Computed values

formula & system & theory & remark & result \\
\hline
bare a-HfO₂ surface & Cl atom (in Cl3Hf; bonded to Hf; Cl-Hf 2.34 Å) of reacted HfCl4 (split into Cl3Hf (on Hf and O) and Cl (on Hf)), areal coverage of 0.84 per square nanometer & r2SCAN+rVV10 & one small patch, and a learned potential made the glass; other products may be lower & vertical distance above the highest heavy atom of the adsorbate-free surface 1.3 Å \\
a-Ga-Zn-O (cation ratio Ga:Zn = 1:1) & O atom (neighbours Ga at 1.92 Å (which has 4 O), Ga at 1.92 Å (4 O), Zn at 2.04 Å (5 O), Zn at 2.08 Å (4 O)), sample 3, generated by quenching, no defect introduced, smeared by 1 eV, energy axis anchored to the peak position measured for ZnO & LAK with a full core hole on r2SCAN geometries & not checked against measurements; a learned potential made the glass & maximum cross-section σ_max of the 1st of 2 O K-edge absorption peaks 1.16 Mb; peak absorption cross section at the oxygen K edge (2nd peak out of 2) 1.33 Mb \\
bare NiSi(010), in the setting Pnma, whose b is the shortest axis & Ti atom (bonded to 4 O, and to Si of the surface) of intact adsorbed Ti(OiPr)4, coverage 0.44 per nm² & PBEsol ΔSCF on r2SCAN+rVV10 geometries & its lab check passed, but had no case like this; the thin slab distorts; the surface is metastable, as it has a lower form; partly dissociated, with a bond stretched by over 18%; its calibration, in a metal, may not carry over; less sure for a transition metal in a compound & Ti 2p3/2 core-level binding energy relative to EF (calibrated against one experimental peak) 455.63 eV \\
a-SiO₂ (4.1 OH/nm²) & band of the Si-O stretch of OH bonded to Si (the lower in wavenumber of 2 such; 2 modes per cell) at the reacting site after the step O-H* + SiMe3(OEt) → O-SiMe2(OEt)* + CH4, 1.5 nm² surface cell & rev-vdW-DF2 & not checked against measurements; one small patch, and a learned potential made the glass; the product may have lower forms & IR intensity per cell from the dynamic dipole normal to the surface 35 km/mol \\